DFT results

At the rev-vdW-DF2 level, CH$_{2}$CHCH adsorbate on IrSi(011) with Si termination, indexed with axes b < a < c shows a closest C(ads)–Si(surf) contact of 1.86 Å, a closest C(ads)–Ir(surf) contact of 2.26 Å, an adsorbate C–H bond length of 1.10 Å and a d$_{max}$(C-C) within the adsorbate of 1.51 Å.
According to B2GP-PLYP-D3(BJ)//ωB97X-D3(BJ), electron-impact cracking of InFI gas to InI⁺ + F + 2e⁻ (remark: not checked against measurements) has a reaction threshold energy from thermochemistry at 0 K of 11.53 eV.
At the LAK on r2SCAN geometries level, an In atom (bonded to 5 O; 3.85 Å from the defect) at an O vacancy (charge 0; the missing O was bonded to 2 In and 1 Ga; nearest metals Ga at 1.5 Å, In at 1.7 Å, In at 2.7 Å, Ga at 3.1 Å and Ga at 3.2 Å) in amorphous indium gallium oxide with an atomic In:Ga ratio of 1:1 (remark: such values missed their lab check, which had only other elements; a learned potential made the glass) shows a nuclear quadrupole interaction constant C_Q(¹¹⁵In) of -184 MHz.
According to r2SCAN, an added Cu atom in a-Na$_{2}$Si$_{2}$O$_{5}$ (ε$_{F}$ = E$_{g}$/2, referenced to the VBM) (remark: not checked against measurements; a learned potential made the glass) has a minimum-energy charge state q of 1 e.